Simulation summary

Compound, Space group, Case, lab value, Functional, Result
Te2S5, P2/c, -, -, r²SCAN+rVV10, volume 28.8 Å³/atom
YScVFe3, P63mc, -, -, r2SCAN meta-GGA, shear modulus 47 GPa; Young's modulus 120 GPa
Ni2Pd5Cu4Au, P4/mmm, "double counting: fixed, bands: pbesol, kelvin: 600", -, "PBEsol+DMFT at 600 K with a fixed double counting, paramagnetic", paramagnet's gap by DMFT 0.0 eV
γ-GaSe, R3m, -, "GaSe (phase not stated): formation enthalpy -38 kcal/mol, or -0.824 eV/atom (298 K)", vdW-DF-cx, formation energy -0.55 eV/atom
Co2NiP, I-4, -, -, r²SCAN+rVV10, density 8.15 g/cm³; cohesive energy 4.93 eV/atom; states at Fermi level 0.459 per eV per atom
Ca3SnO5, P21/c, spin polarization neglected, -, r2SCAN meta-GGA, formation energy -2.77 eV/atom
SrHgSb2O7, Imma, -, -, HSE06 hybrid DFT, calculated least direct gap 2.97 eV; density 7.45 g/cm³; energy above competing phases 8 meV/atom
Mg12Ni3O16, I4/mmm, -, -, r²SCAN+U, shear modulus 118 GPa; Young's modulus 286 GPa
Zn2In2S5, P21/c, spin polarization neglected, -, r²SCAN+rVV10, formation energy -0.86 eV/atom
CrCl2, Pnnm, -, -, a test of r²SCAN+rVV10's magnetic order (no splitting calculated), mean altermagnetic splitting in HSE06 0.000 eV
TiNbMn2, Fm-3m, -, -, r2SCAN meta-GGA, bulk modulus 185 GPa
CrBF6, P-1, -, -, r²SCAN+U, largest atomic moment 2.39 μB; magnetisation 0.00 T; lead of parallel spins over the best other order -9 meV per magnetic atom
ZrN2O5, P-1, -, -, HSE06+D3, formation energy -1.39 eV/atom
Cr2RuS5, C2/c, -, -, r²SCAN+rVV10, volume 16.4 Å³/atom
V3MnFe2, P4/mmm, -, -, r2SCAN meta-GGA, formation energy -0.12 eV/atom
AlPO4, Imma, -, -, r2SCAN meta-GGA, magnetic moment 0.00 μB/atom
BaVSe4, P21/c, -, -, r2SCAN meta-GGA, volume 30.8 Å³/atom
ZrOS, Pnma, -, -, r2SCAN meta-GGA, magnetic moment 0.00 μB/atom
BaPbSn, Pnma, -, -, r²SCAN+rVV10, density 6.98 g/cm³; energy above competing phases 35 meV/atom; cohesive energy 3.58 eV/atom
KAgNiF6, F-43m, -, -, r²SCAN+U, calculated band gap 0.48 eV
KLiMn5Cu2As5, P-4m2, -, -, r2SCAN meta-GGA, magnetic moment 0.00 μB/atom
NiVTe2, Pmna, -, -, DFT-LDA, density 7.59 g/cm³; states at Fermi level 0.67 per eV per atom
Li3ScNi2, P3, -, -, r2SCAN meta-GGA, density 3.26 g/cm³; energy above competing phases 80 meV/atom; cohesive energy 3.17 eV/atom; states at Fermi level 0.52 per eV per atom
Ba3Nb2Mo2O12, Ama2, -, -, DFT (PBEsol), magnetic moment 0.00 μB/atom